r2SCAN meta-GGA run on Ni2Pd8Cu intermetallic (space group C2/m, no. 12) finished: occupation n_3d per Ni atom = 8.6, occupied Ni 3d band center relative to the Fermi level = -2.31 eV, occupation n_4d per Pd atom = 9.3, occupied Pd 4d band center relative to the Fermi level = -2.73 eV, occupation n_3d per Cu atom = 9.8, occupied Cu 3d band center relative to the Fermi level = -2.03 eV